Calculated properties

NaAgCl2 in P-3m1, -2.25% biaxial strain in the (0001) plane by DFT-PBE -> average electron effective mass 0.40 m₀
ordered WSe<sub>1.5</sub>S<sub>0.5</sub>, ultrathin sheet, +1.2% in-plane biaxial strain by DFT-r2SCAN -> average electron effective mass 0.31 m₀